[r2SCAN shifted to the HSE06 gap] ErCuS2 in Pnma: refractive index at long wavelengths = 2.58, electronic permittivity = 6.65, refractive index at 589 nm = 2.78, birefringence at long wavelengths = 0.119, birefringence at 589 nm = 0.178, onset of direct absorption at 1 per μm = 2.97 eV